| crystal | case | theory | remark | result |
|---|---|---|---|---|
| the reaction PF2O* → PF2* + O* on Rh(111) | - | rev-vdW-DF2 | not checked against measurements | reaction energy (each species adsorbed separately) 0.24 eV |
| surface reaction CH₂NCHC_ads → CHNCHC_ads + H_ads on CoSi(100), Co/Si termination | - | optB88-vdW//rev-vdW-DF2 | not checked against measurements | reaction energy (each species adsorbed separately) 0.24 eV |
| hydrogenation of the surface acac ligand to Hacac* by CH₃OH*, leaving CH₃O*, on Mo(110) | Hacac: acetylacetone (enol), acac: acetylacetonate | rev-vdW-DF2 | not checked against measurements | reaction energy (each species adsorbed separately) -0.34 eV |
| reaction Cu(hfac)* → Cu(CF3C(O)CC(CF3)O)* + H* on Cu(111) | hfac: hexafluoroacetylacetonate | optB88-vdW//rev-vdW-DF2 | this method puts whole depositions too far uphill | reaction energy (each species adsorbed separately) 0.89 eV |
| bond cleavage in COH* yielding CO* + H* on ε-TaN(101̄1) terminated by N atoms | - | rev-vdW-DF2 | not checked against measurements | reaction energy (each species adsorbed separately) -1.10 eV |
| amorphous Al2O3 with 7.2 OH per nm² | reaction APTES → C9H22NO3Si* + H* (by N-H scission; APTES = (3-aminopropyl)triethoxysilane), 1.11 nm² cell | HSE06-D3(BJ)//r2SCAN+rVV10 | not checked against measurements; one patch of a glass that a learned potential made; the slab has a lower form | reaction energy (from the separated reactants to the adsorbed products) -1.02 eV |
| CH₂CHCCH* + O* → CHCHCCH* + OH* step on the (211) surface of Ir | - | optB88-vdW//rev-vdW-DF2 | not checked against measurements | reaction energy (each species adsorbed separately) 0.15 eV |
| hydrogen transfer from SiH₂* to the Sc/Si-terminated ScSi(010) surface (c < a < b axis convention) to give SiH* and H* | - | optB88-vdW//rev-vdW-DF2 | not checked against measurements; the program warned about an electronic state | reaction energy (each species adsorbed separately) -0.50 eV |
| dried non-crystalline SiO₂ featuring exposed, strained Si sites and free OH groups at an areal density of 1.4 nm⁻² | reaction SnCl4 → SnCl3* + Cl*, surface cell area 1.45 nm² | HSE06-D3(BJ)//r2SCAN+rVV10 | not checked against measurements; one patch of a glass that a learned potential made; the slab has a lower form | reaction energy (from the separated reactants to the adsorbed products) -1.40 eV |
| reaction Pt(MeCp)(CH3)3* → Pt(MeCp)(CH3)2* + CH3* on Si-terminated PtSi(011) (axes b < a < c) | - | r2SCAN+rVV10//rev-vdW-DF2 | this method puts whole depositions too far uphill | reaction energy (each species adsorbed separately) -3.25 eV |
| clean tungsten (110) surface | reaction Hf(NMe2)4 → C8H23HfN4* + H* (by C-H scission; Hf(NMe2)4 = tetrakis(dimethylamido)hafnium) at a full inhibitor layer of 1-hexyne (bound by BuCCH → C6H9* + ½ H2; 5.4 per nm²), less one molecule per cell,, surface cell area 1.48 nm² | optB88-vdW//r2SCAN+rVV10 | not checked against measurements; a product has no bond to the surface, and might desorb | reaction energy (from the separated reactants to the adsorbed products) 0.08 eV |
| amorphous Ta₂O₅ with 4.7×10¹⁴ OH/cm² | reaction [C2H3O2]* + HfCl4 → Cl* + [C2H3O2]HfCl3* at a full inhibitor layer of acetic acid (bound by AcOH + OH* → C2H3O2* + H2O; 3.9 per nm²), less one molecule per cell,, surface cell area 1.27 nm² | HSE06-D3(BJ)//r2SCAN+rVV10 | not checked against measurements; in the adsorbed product the ligand only bridges to the surface; one patch of a glass that a learned potential made; the slab has a lower form | reaction energy (from the separated reactants to the adsorbed products) -2.14 eV |
| reaction Al(Me-amd)Cl* → AlCl* + Me-amd* on Al-terminated θ-CuAl2(001) | Me-amd: N,N'-dimethylacetamidinate | optB88-vdW//rev-vdW-DF2 | this method puts whole depositions too far uphill | reaction energy (each species adsorbed separately) 0.51 eV |
| clean ruthenium (0001) surface | reaction Ru(tmm)(CO)3 → C7H5O3Ru* + H* (by C-H scission; Ru(tmm)(CO)3 = tricarbonyl(trimethylenemethane)ruthenium) at a full inhibitor layer of pivalic acid (bound by tBuCOOH → C5H9O2* + ½ H2; 3.8 per nm²), less one molecule per cell,, surface cell area 1.57 nm² | r2SCAN+rVV10 | not checked against measurements; the inhibitors move aside, over an unknown barrier | reaction energy (from the separated reactants to the adsorbed products) -1.03 eV |
| the reaction CH3NCH* → CH3N* + CH* on Si/Ti-terminated C54-TiSi2(131) (axes a < b < c) | - | RPBE//rev-vdW-DF2 | not checked against measurements | reaction energy (each species adsorbed separately) -0.83 eV |
| amorphous Si-O-C network in which 9% of the atoms are C and none are H (model stoichiometry Si₄₂C₁₀O₆₄) | reaction Si-O + NH3 → Si-NH2 + H-O of one molecule with one Si-O bond, lowest-lying among such bonds considered | r2SCAN+rVV10 | this method missed its lab check on reaction energies; the glass is a bond-switching model | reaction energy (from the free gas and the empty glass, negative if favourable) -1.13 eV |
| the reaction Ta(C2H5)I4* → TaI4* + C2H5* on Al-terminated Al3Ta(110) | - | r2SCAN+rVV10//rev-vdW-DF2 | this method puts whole depositions too far uphill | reaction energy (each species adsorbed separately) -1.01 eV |
| amorphous MoO₃ with 4.1 × 10¹⁴ OH/cm² (model of Mo native oxide) | reaction O-H* + HfCp2Cl2 → O-Hf(C5H5)Cl2* + CpH (HfCp2Cl2 = dichlorobis(cyclopentadienyl)hafnium), surface cell area 1.46 nm² | HSE06-D3(BJ)//r2SCAN+rVV10 | not checked against measurements; includes a surface proton's move; one patch of a glass that a learned potential made | reaction energy (from the separated reactants to the separated products) -0.81 eV |
| CH₃CH* + O* → CH₂CH* + OH* step on the (0001) surface of Co | - | rev-vdW-DF2 | not checked against measurements | reaction energy (each species adsorbed separately) 0.18 eV |
| hydroxylated monoclinic ZrO₂(1̄11) with 4.5 bridging OH/nm² | reaction OH* + MeSO3H → O3SMe* + H2O (surface group's replacement), 1.33 nm² supercell | rev-vdW-DF2//r2SCAN+rVV10 | not checked against measurements; the product isn't quite the equation's | reaction energy (from the separated reactants to the separated products) -1.56 eV; reaction energy (from the separated reactants to the adsorbed products, before desorption) -1.75 eV; desorption energy of the gaseous product 0.19 eV |
| Si(111):H with one H per top Si | etch step (*Si)3SiBr + Br(g) → (*Si)2SiBr2 + *Si• (Br• breaking the Si-Si back bond), 1.15 nm² supercell | rev-vdW-DF2//r2SCAN+rVV10 | not checked against measurements; its electronic state is in doubt; without the halogen atom's spin-orbit coupling | reaction energy (from the separated reactants to the product) -0.50 eV |
| Re(0001) with 1.0×10¹⁴ cm⁻² Cl adsorbed on the terrace | etch step *ReCl3 + *Cl → ReCl4(g) (the Re is an adatom, and takes Cl from the terrace), 1.05 nm² supercell | rev-vdW-DF2//r2SCAN+rVV10 | not checked against measurements | reaction energy (to the adsorbed products, before desorption) 0.53 eV |
| the reaction SiHF* → SiH* + F* on Si-terminated NiSi2(111) | - | rev-vdW-DF2 | not checked against measurements | reaction energy (each species adsorbed separately) -0.25 eV |
| MoO(NH)Cl(ad) → MoO(HCl)N(ad) step on the Mo/N termination of β-Mo₂N(001) | - | rev-vdW-DF2 | this method puts whole depositions too far uphill | reaction energy (each species adsorbed separately) 2.00 eV |
| cleavage of hydrogen from surface-bound AlHBr, with AlBr and H both staying adsorbed, on Al₃Ti(110) terminated by aluminum | - | RPBE//rev-vdW-DF2 | this method puts whole depositions too far uphill | reaction energy (each species adsorbed separately) 0.11 eV |
| surface reaction C₂H₄_ads → CH₂CH_ads + H_ads on CoAl(110), Al/Co termination | - | RPBE//rev-vdW-DF2 | not checked against measurements | reaction energy (each species adsorbed separately) -0.16 eV |
| clean platinum (111) surface | reaction Hf(NMe2)4 → Hf(NMe2)3* + NMe2* (Hf(NMe2)4 = tetrakis(dimethylamido)hafnium) at a full inhibitor layer of butanethiol (bound by BuSH → C4H9S* + ½ H2; 5.4 per nm²), less one molecule per cell,, surface cell area 1.67 nm² | rev-vdW-DF2//r2SCAN+rVV10 | not checked against measurements; a surface atom is drawn up, over an unknown barrier; the inhibitors move aside, over an unknown barrier | reaction energy (from the separated reactants to the adsorbed products) 1.82 eV |
| elementary step Rh(CH₂CHCH₂)(CO)₂* + H* → Rh(CO)₂* + CH₃CHCH₂* on Al/Rh-terminated RhAl(110) | - | rev-vdW-DF2 | this method puts whole depositions too far uphill | reaction energy (each species adsorbed separately) -0.18 eV |
| surface step SiH₄* + F* ⟶ SiH₃* + HF* on tetragonal MoSi₂(112) terminated by Si | - | optB88-vdW//rev-vdW-DF2 | not checked against measurements | reaction energy (each species adsorbed separately) 0.99 eV |
| bare (100) face of TiN | reaction [CHO2]* + Ru(tmm)(CO)3 → [CHO2]Ru(tmm)(CO)2* + CO (Ru(tmm)(CO)3 = tricarbonyl(trimethylenemethane)ruthenium) at a full inhibitor layer of HCOOH (bound by HCOOH → CHO2* + ½ H2; 5.6 per nm²), surface cell area 1.78 nm² | optB88-vdW//r2SCAN+rVV10 | not checked against measurements | reaction energy (from the separated reactants to the adsorbed products) 1.28 eV; reaction energy (from the separated reactants to the separated products) 1.29 eV |
| a-InGaZnO₄ surface, OH coverage 6.9 nm⁻² | reaction O-ZrCl3* + H2O → O-ZrCl2(OH)* + HCl (co-reactant's ligand exchange; following O-H* + ZrCl4 → O-ZrCl3* + HCl; the grafted Zr is bonded to one O and one OH of the surface), 1.16 nm² supercell | HSE06-D3(BJ)//r2SCAN+rVV10 | not checked against measurements; one patch of a glass that a learned potential made; other bonds change too; the reference surface relaxed to a lower form | reaction energy (from the separated reactants to the separated products) 0.54 eV; reaction energy (from the separated reactants to the adsorbed products, before desorption) 0.14 eV; desorption energy of the gaseous product 0.40 eV |
| amorphous HfO2 with 6.7 OH per nm² | reaction [C2H5O]* + Hf(OtBu)4 → OtBu* + [C2H5O]Hf(OtBu)3 (Hf(OtBu)4 = tetrakis(tert-butoxo)hafnium) at a full inhibitor layer of ethanol (bound by EtOH + OH* → C2H5O* + H2O; 5.9 per nm²), 1.19 nm² cell | ωB97M-V//r2SCAN+rVV10 | not checked against measurements; in the adsorbed product the ligand only bridges to the surface; one patch of a glass that a learned potential made | reaction energy (from the separated reactants to the adsorbed products) 1.29 eV |